Computed values

compound  symmetry  case  method  formation energy in BEEF-vdW [eV per atom]  spread of the formation energy over BEEF-vdW's ensemble [eV per atom]  spread of the energy above the mixture of its competing phases [meV per atom]  share of the ensemble in which it lies below the mixture of its competing phases [%]
Zr<sub>3</sub>GaO (zirconium gallium oxide)  Cmcm, #63  compare: mixture  BEEF-vdW  -1.348  0.078  5  55
La<sub>2</sub>Al<sub>17</sub> intermetallic  R-3m, #166  compare: mixture  BEEF-vdW  -0.172  0.028  10  1